Computed values

1. a parallel bilayer of WSe2 midway between AbA BcB and AbA CaC stacking, at +2% biaxial strain, sites lettered from the bottom, anions in capitals: DFT-LDA (remark: not checked against measurements) energy relative to AbA BcB stacking 20.49 meV per unit cell, interlayer spacing between the facing atomic planes 3.183 Å